Simulation summary

SevenNet-0 (machine-learned potential) run on O6Pb2RuZr [C2/m, No. 12] finished: bulk modulus = 162 GPa
EAM (force field) run on CoNiPd2 [P3m1, No. 156] finished: bulk modulus = 167 GPa
MACE-MPA-0 (machine-learned potential) run on AlCu2O4Sc [C2/m, No. 12] finished: bulk modulus = 149 GPa
PET-MAD-S 1.6 (machine-learned potential) run on Br2InK [P-3m1, No. 164] finished: bulk modulus = 17 GPa
WC run on CuPt-ordered InGaSb2 [R3m] finished: bulk modulus = 46 GPa
PET-OMAD-S (machine-learned potential) run on AlAs2Ga4P3 [Cm, No. 8] finished: bulk modulus = 73 GPa
DFT-r2SCAN run on AsGaMg3 [Pm-3m, No. 221] finished: bulk modulus = 43 GPa
DFT-PBEsol run on BaSr3 [Fm-3m, No. 225] finished: bulk modulus = 12 GPa
PET-MAD-S 1.6+D3(BJ) (machine-learned potential) run on Mg5S3Se2 [R3m, No. 160] finished: bulk modulus = 55 GPa
PET-OMat-S (machine-learned potential) run on Cu2PbTe4Zr [Pm, No. 6] finished: bulk modulus = 49 GPa
PET-OMat-S (machine-learned potential) run on Co2RuSi6 [P-3m1] finished: bulk modulus = 153 GPa
SevenNet-0 (machine-learned potential) run on PbSi2N4 [I-42d] finished: bulk modulus = 151 GPa
PET-MAD-S 1.6 (machine-learned potential) run on Mo3IrCuAl3 [P3m1] finished: bulk modulus = 164 GPa
PET-OMat-S (machine-learned potential) run on Ru3Pt [Pm-3m], on the lattice of Fe3Pt finished: bulk modulus = 441 GPa
DFT (LDA) run on dhcp aluminium [P6_3/mmc, No. 194] finished: bulk modulus = 83 GPa; vs experiment: Al (Fm-3m): bulk modulus = 75 GPa (293 K)
SevenNet-l3i5 (machine-learned potential) run on barium ferroniobate [P4/mmm, No. 123] finished: bulk modulus = 140 GPa
MACE-MPA-0 (machine-learned potential) run on Al2Ga3InN6 [Cm, No. 8] finished: bulk modulus = 162 GPa
MACE-MPA-0+D3(BJ) (machine-learned potential) run on gallium orthovanadate [Cmmm, No. 65] finished: bulk modulus = 190 GPa
optB88-vdW run on PtS2Se2Sn [P2/m, No. 10] finished: bulk modulus = 41 GPa
MACE-MPA-0 (machine-learned potential) run on FInMnO5Sr2 [Pmmm, No. 47] (remark: not the ground state) finished: bulk modulus = 109 GPa
DFT-r2SCAN run on elemental rhodium [Fm-3m, No. 225] finished: bulk modulus = 283 GPa; vs experiment: bulk modulus = 266.5 GPa (300 K)
DFT-PBEsol run on CdMg2O4Zn [R-3m, No. 166] finished: bulk modulus = 161 GPa
SevenNet-l3i5 (machine-learned potential) run on GdTe2Y [P-6m2, No. 187] finished: bulk modulus = 59 GPa
PET-MAD-S 1.6 (machine-learned potential) run on MoO4W [P-42_1m, No. 113] finished: bulk modulus = 254 GPa